With collision-limit rate theory on r2SCAN-D4//ωB97X-D3(BJ), we obtain for the exchange reaction HfI4(g) + BH3(g) → HfHI3(g) + BH2I(g) (remark: not checked against measurements; no saddle was found, and the real rate may be far lower) a log10 of an upper bound on the rate constant in cm³ molecule⁻¹ s⁻¹ (100 °C, high-pressure limit) of -23.6, a log10 of an upper bound on the rate constant in cm³ molecule⁻¹ s⁻¹ (200 °C, high-pressure limit) of -20.1, a log10 of an upper bound on the rate constant in cm³ molecule⁻¹ s⁻¹ (300 °C, high-pressure limit) of -17.8 and a log10 of an upper bound on the rate constant in cm³ molecule⁻¹ s⁻¹ (400 °C, high-pressure limit) of -16.1.